Simulation summary

RPBE//r²SCAN+rVV10 run on α-cristobalite SiO2(101) with 4.9 single silanols per nm², reaction O-InMe2* + MeOH → O-InMe(OMe)* + CH4 (co-reactant's ligand exchange; following O-H* + InMe3 → O-InMe2* + CH4; the grafted In is bonded to one O and one OH of the surface), 1.63 nm² cell (remark: r2SCAN+rVV10 missed its lab check on barriers) finished: E_act (adsorbed reactants → TS) = 1.23 eV, ETS relative to the separated reactants = 0.87 eV, backward activation energy from the adsorbed product complex = 1.63 eV
r²SCAN molecular dynamics run on clean Mo(110), one impact of a neutral 25 eV Cl atom, 0° off normal, aimed 0.1 Å from the uppermost Mo, initial line of flight 0.10 Å from top Mo and 1.47 Å from Mo at depth 2.1 Å, T_sub = 0 K (remark: one trajectory, not a mean) finished: kinetic energy of the remaining atoms at the end of the simulation (376 fs) = 5.14 eV, ΔE_pot at end of run (376 fs) = 8.52 eV, total energy absorbed by the damping that represents the bulk at the final time of 376 fs = 6.62 eV